{"formula": "uncovered (111) face of copper", "case": "surface Cu atom (bonded to 9 Cu, and to Zr of the adsorbate; 0.3 Å below the adsorbate-free surface's top heavy atom) beside intact adsorbed ZrBr4, coverage 1.14 × 10¹⁴ cm⁻²", "xc": "PBEsol ΔSCF on r2SCAN+rVV10 geometries", "remark": "its lab check passed, but had no case like this", "Cu 2p3/2 binding energy (referenced to the Fermi level, calibrated to one measured line) [eV]": 933.32, "Cu 2p3/2 relative binding energy (substrate line set to zero) [eV]": 0.51}